First-principles data

Mg2CdZnSe4 (I-42m), at 300 K | r2SCAN+rVV10 | frequency below which heat is carried in 100 nm grains (50%) 47 cm-1 | frequency below which heat is carried in 100 nm grains (90%) 129 cm-1
YAl3O6 (C2/c), at 300 K | r2SCAN | frequency below which heat is carried in 100 nm grains (50%) 109 cm-1 | frequency below which heat is carried in 100 nm grains (90%) 372 cm-1
LaAl(BO3)2 (R-3), at 600 K | r2SCAN | frequency below which heat is carried in 100 nm grains (50%) 96 cm-1 | frequency below which heat is carried in 100 nm grains (90%) 429 cm-1
GaMoO3 (C2/c), at 300 K | r2SCAN+U | frequency below which heat is carried in 100 nm grains (50%) 80 cm-1 | frequency below which heat is carried in 100 nm grains (90%) 217 cm-1